According to r2SCAN with spin–orbit coupling, stannite-type copper magnesium tin selenide (remark: The undoped crystal's own electrons and holes change the coefficient by 10 μV/K or more up to 10¹⁸ per cm³ at 300 K, up to 10¹⁹ at 600 K and up to 10²⁰ at 900 K, and the second set's often at heavier doping and lower temperature too. Those values, of which some even have their sign reversed, hang on the gap, and on giving electrons and holes the same relaxation time. r2SCAN usually makes a gap too narrow. HSE06 gives these bands a gap of 0.91 eV) has a undoped Seebeck coefficient (300 K) of -259 μV/K, a undoped Seebeck coefficient (600 K) of -122 μV/K and a undoped Seebeck coefficient (900 K) of -82 μV/K.
At the r²SCAN level, CaAg2MgF6 (space group P2_1/c) shows a volume of 13.4 Å³ per atom.